{"formula": "Ga2Ge2TeS", "sg": "No. 10", "xc": "r2SCAN+D3(BJ)", "remark": "doubtful: the cell and its end members may not have kept one structure", "ΔE_mix vs. R-3m GaGeTe and R-3m GaGeS [meV atom⁻¹]": 1.243}